Calculated properties

melt-quenched amorphous Te₀.₄₉Se₀.₂₄Ge₀.₂₂Sb₀.₀₅; r2SCAN+rVV10 (remark: a learned potential made the glass; its conductivities tend to be high); Cahill-Pohl minimum thermal conductivity at 300 K: 0.24 W/(m K); Cahill-Pohl minimum thermal conductivity at high temperature: 0.24 W/(m K); longitudinal speed of sound: 2.15 km/s; transverse speed of sound: 1.16 km/s
amorphous Ge47Sb19Se34; r2SCAN+rVV10 (remark: a learned potential made the glass; its conductivities tend to be high); Cahill-Pohl minimum thermal conductivity at 300 K: 0.38 W/(m K); Cahill-Pohl minimum thermal conductivity at high temperature: 0.39 W/(m K); longitudinal speed of sound: 3.01 km/s; transverse speed of sound: 1.70 km/s
melt-quenched amorphous Ta₀.₉Pb₀.₁O₂.₃₅; r2SCAN+rVV10 (remark: a learned potential made the glass); Cahill-Pohl minimum thermal conductivity at 300 K: 0.67 W/(m K); Cahill-Pohl minimum thermal conductivity at high temperature: 0.71 W/(m K); longitudinal speed of sound: 3.62 km/s; transverse speed of sound: 2.00 km/s
melt-quenched amorphous In-Te-Sb (33.3 at.% Te and 16.7 at.% Sb, balance In); r2SCAN+rVV10 (remark: a learned potential made the glass; its conductivities tend to be high); Cahill-Pohl minimum thermal conductivity at 300 K: 0.30 W/(m K); Cahill-Pohl minimum thermal conductivity at high temperature: 0.31 W/(m K); longitudinal speed of sound: 2.69 km/s; transverse speed of sound: 1.44 km/s
melt-quenched amorphous Se₀.₅₉Ge₀.₃₆In₀.₀₅; r2SCAN+rVV10 (remark: a learned potential made the glass; its conductivities tend to be high); Cahill-Pohl minimum thermal conductivity at 300 K: 0.32 W/(m K); Cahill-Pohl minimum thermal conductivity at high temperature: 0.33 W/(m K); longitudinal speed of sound: 2.58 km/s; transverse speed of sound: 1.42 km/s
melt-quenched amorphous Se₀.₂₉Te₀.₂₅Ge₀.₂₃Sb₀.₂₃; r2SCAN+rVV10 (remark: a learned potential made the glass; its conductivities tend to be high); Cahill-Pohl minimum thermal conductivity at 300 K: 0.27 W/(m K); Cahill-Pohl minimum thermal conductivity at high temperature: 0.27 W/(m K); longitudinal speed of sound: 2.36 km/s; transverse speed of sound: 1.26 km/s
melt-quenched amorphous Zn₀.₆₇Ga₀.₃₃O₁.₁₆; r2SCAN+rVV10 (remark: a learned potential made the glass); Cahill-Pohl minimum thermal conductivity at 300 K: 0.98 W/(m K); Cahill-Pohl minimum thermal conductivity at high temperature: 1.1 W/(m K); longitudinal speed of sound: 5.23 km/s; transverse speed of sound: 2.63 km/s
melt-quenched amorphous Hf₀.₉₅Ge₀.₀₅Ox; r2SCAN+rVV10 (remark: a learned potential made the glass); Cahill-Pohl minimum thermal conductivity at 300 K: 0.90 W/(m K); Cahill-Pohl minimum thermal conductivity at high temperature: 0.99 W/(m K); longitudinal speed of sound: 4.62 km/s; transverse speed of sound: 2.44 km/s
melt-quenched amorphous silicon zirconium lanthanum oxynitride (Zr/(Si+Zr+La) = 0.19, La/(Si+Zr+La) = 0.15, N/(N+O) = 0.31); r2SCAN+rVV10 (remark: a learned potential made the glass); Cahill-Pohl minimum thermal conductivity at 300 K: 1.1 W/(m K); Cahill-Pohl minimum thermal conductivity at high temperature: 1.3 W/(m K); longitudinal speed of sound: 6.12 km/s; transverse speed of sound: 3.36 km/s
melt-quenched amorphous Sb₀.₃₉Te₀.₃₉Ge₀.₂₂; r2SCAN+rVV10 (remark: a learned potential made the glass; its conductivities tend to be high); Cahill-Pohl minimum thermal conductivity at 300 K: 0.28 W/(m K); Cahill-Pohl minimum thermal conductivity at high temperature: 0.29 W/(m K); longitudinal speed of sound: 2.50 km/s; transverse speed of sound: 1.36 km/s
melt-quenched amorphous S-Ge (33.3 at.% Ge, balance S); r2SCAN+rVV10 (remark: a learned potential made the glass; its conductivities tend to be high); Cahill-Pohl minimum thermal conductivity at 300 K: 0.34 W/(m K); Cahill-Pohl minimum thermal conductivity at high temperature: 0.35 W/(m K); longitudinal speed of sound: 2.74 km/s; transverse speed of sound: 1.52 km/s
melt-quenched amorphous Hf₀.₆₂Ti₀.₃₈O₂; r2SCAN+rVV10 (remark: a learned potential made the glass); Cahill-Pohl minimum thermal conductivity at 300 K: 1.0 W/(m K); Cahill-Pohl minimum thermal conductivity at high temperature: 1.1 W/(m K); longitudinal speed of sound: 5.21 km/s; transverse speed of sound: 2.73 km/s
melt-quenched amorphous Hf₀.₆₃Si₀.₂₇Ta₀.₁O₂.₀₅; r2SCAN+rVV10 (remark: a learned potential made the glass); Cahill-Pohl minimum thermal conductivity at 300 K: 0.88 W/(m K); Cahill-Pohl minimum thermal conductivity at high temperature: 0.96 W/(m K); longitudinal speed of sound: 4.52 km/s; transverse speed of sound: 2.51 km/s
amorphous Ge40Te53S7; r2SCAN+rVV10 (remark: a learned potential made the glass; its conductivities tend to be high); Cahill-Pohl minimum thermal conductivity at 300 K: 0.29 W/(m K); Cahill-Pohl minimum thermal conductivity at high temperature: 0.30 W/(m K); longitudinal speed of sound: 2.52 km/s; transverse speed of sound: 1.39 km/s
melt-quenched amorphous Se-As-Ge (30 at.% As and 20 at.% Ge, balance Se); r2SCAN+rVV10 (remark: a learned potential made the glass; its conductivities tend to be high); Cahill-Pohl minimum thermal conductivity at 300 K: 0.29 W/(m K); Cahill-Pohl minimum thermal conductivity at high temperature: 0.29 W/(m K); longitudinal speed of sound: 2.35 km/s; transverse speed of sound: 1.30 km/s
amorphous Si60B32Zr8 oxide; r2SCAN+rVV10 (remark: a learned potential made the glass); Cahill-Pohl minimum thermal conductivity at 300 K: 0.88 W/(m K); Cahill-Pohl minimum thermal conductivity at high temperature: 0.97 W/(m K); longitudinal speed of sound: 4.75 km/s; transverse speed of sound: 2.78 km/s
melt-quenched amorphous Hf₀.₇₇Al₀.₁₂Ti₀.₁₁O₁.₉₄; r2SCAN+rVV10 (remark: a learned potential made the glass); Cahill-Pohl minimum thermal conductivity at 300 K: 0.95 W/(m K); Cahill-Pohl minimum thermal conductivity at high temperature: 1.1 W/(m K); longitudinal speed of sound: 4.92 km/s; transverse speed of sound: 2.57 km/s
melt-quenched amorphous Hf₀.₆₈Zr₀.₂₃Al₀.₀₉O₁.₉₆; r2SCAN+rVV10 (remark: a learned potential made the glass); Cahill-Pohl minimum thermal conductivity at 300 K: 0.95 W/(m K); Cahill-Pohl minimum thermal conductivity at high temperature: 1.1 W/(m K); longitudinal speed of sound: 4.96 km/s; transverse speed of sound: 2.64 km/s
melt-quenched amorphous C₀.₅₃H₀.₁₉Si₀.₁₉O₀.₀₉ (density 2.348 g/cm³); r2SCAN+rVV10 (remark: a learned potential made the glass); Cahill-Pohl minimum thermal conductivity at 300 K: 1.7 W/(m K); Cahill-Pohl minimum thermal conductivity at high temperature: 2.5 W/(m K); longitudinal speed of sound: 9.40 km/s; transverse speed of sound: 5.42 km/s
melt-quenched amorphous Ge₀.₅₈Si₀.₄₂O₂; r2SCAN+rVV10 (remark: a learned potential made the glass); Cahill-Pohl minimum thermal conductivity at 300 K: 0.81 W/(m K); Cahill-Pohl minimum thermal conductivity at high temperature: 0.87 W/(m K); longitudinal speed of sound: 4.42 km/s; transverse speed of sound: 2.67 km/s
melt-quenched amorphous Si₀.₆Ba₀.₄O₁.₆; r2SCAN+rVV10 (remark: a learned potential made the glass); Cahill-Pohl minimum thermal conductivity at 300 K: 0.74 W/(m K); Cahill-Pohl minimum thermal conductivity at high temperature: 0.80 W/(m K); longitudinal speed of sound: 4.40 km/s; transverse speed of sound: 2.33 km/s
amorphous Sb30Se41S29; r2SCAN+rVV10 (remark: a learned potential made the glass; its conductivities tend to be high); Cahill-Pohl minimum thermal conductivity at 300 K: 0.29 W/(m K); Cahill-Pohl minimum thermal conductivity at high temperature: 0.29 W/(m K); longitudinal speed of sound: 2.35 km/s; transverse speed of sound: 1.28 km/s
amorphous Hf52Sr19Si18Zr11 oxide; r2SCAN+rVV10 (remark: a learned potential made the glass); Cahill-Pohl minimum thermal conductivity at 300 K: 0.83 W/(m K); Cahill-Pohl minimum thermal conductivity at high temperature: 0.91 W/(m K); longitudinal speed of sound: 4.60 km/s; transverse speed of sound: 2.38 km/s
melt-quenched amorphous Sb₀.₅S₀.₃Ga₀.₁₃Ge₀.₀₇; r2SCAN+rVV10 (remark: a learned potential made the glass; the alloy has partly unmixed; its conductivities tend to be high); Cahill-Pohl minimum thermal conductivity at 300 K: 0.38 W/(m K); Cahill-Pohl minimum thermal conductivity at high temperature: 0.39 W/(m K); longitudinal speed of sound: 3.00 km/s; transverse speed of sound: 1.70 km/s
melt-quenched amorphous Ti₀.₅₇Nb₀.₄₃O₂.₂₁; r2SCAN+rVV10 (remark: a learned potential made the glass); Cahill-Pohl minimum thermal conductivity at 300 K: 0.99 W/(m K); Cahill-Pohl minimum thermal conductivity at high temperature: 1.1 W/(m K); longitudinal speed of sound: 5.40 km/s; transverse speed of sound: 2.84 km/s
melt-quenched amorphous Ge₀.₄₈Se₀.₄Te₀.₁₂; r2SCAN+rVV10 (remark: a learned potential made the glass; its conductivities tend to be high); Cahill-Pohl minimum thermal conductivity at 300 K: 0.34 W/(m K); Cahill-Pohl minimum thermal conductivity at high temperature: 0.34 W/(m K); longitudinal speed of sound: 2.69 km/s; transverse speed of sound: 1.48 km/s
melt-quenched amorphous Te₀.₆₆Se₀.₂₉Ge₀.₀₅; r2SCAN+rVV10 (remark: a learned potential made the glass; its conductivities tend to be high); Cahill-Pohl minimum thermal conductivity at 300 K: 0.23 W/(m K); Cahill-Pohl minimum thermal conductivity at high temperature: 0.23 W/(m K); longitudinal speed of sound: 2.14 km/s; transverse speed of sound: 1.14 km/s
amorphous Na34Al31Si20Mg15 oxide; r2SCAN+rVV10 (remark: a learned potential made the glass); Cahill-Pohl minimum thermal conductivity at 300 K: 1.1 W/(m K); Cahill-Pohl minimum thermal conductivity at high temperature: 1.3 W/(m K); longitudinal speed of sound: 5.83 km/s; transverse speed of sound: 3.33 km/s
melt-quenched amorphous Te₀.₇₈Ge₀.₁₄Ga₀.₀₈; r2SCAN+rVV10 (remark: a learned potential made the glass; its conductivities tend to be high); Cahill-Pohl minimum thermal conductivity at 300 K: 0.24 W/(m K); Cahill-Pohl minimum thermal conductivity at high temperature: 0.24 W/(m K); longitudinal speed of sound: 2.23 km/s; transverse speed of sound: 1.19 km/s
melt-quenched amorphous Te₀.₇₅Ge₀.₁₇Sb₀.₀₈; r2SCAN+rVV10 (remark: a learned potential made the glass; its conductivities tend to be high); Cahill-Pohl minimum thermal conductivity at 300 K: 0.24 W/(m K); Cahill-Pohl minimum thermal conductivity at high temperature: 0.24 W/(m K); longitudinal speed of sound: 2.22 km/s; transverse speed of sound: 1.19 km/s
melt-quenched amorphous Si₀.₅₂Al₀.₂₈Ge₀.₂O₁.₈₆; r2SCAN+rVV10 (remark: a learned potential made the glass); Cahill-Pohl minimum thermal conductivity at 300 K: 0.99 W/(m K); Cahill-Pohl minimum thermal conductivity at high temperature: 1.1 W/(m K); longitudinal speed of sound: 5.44 km/s; transverse speed of sound: 3.22 km/s
melt-quenched amorphous silicon-hydrogen (55 at.% Si and 45 at.% H, density 2.042 g/cm³); r2SCAN+rVV10 (remark: a learned potential made the glass); Cahill-Pohl minimum thermal conductivity at 300 K: 1.2 W/(m K); Cahill-Pohl minimum thermal conductivity at high temperature: 1.4 W/(m K); longitudinal speed of sound: 6.77 km/s; transverse speed of sound: 3.70 km/s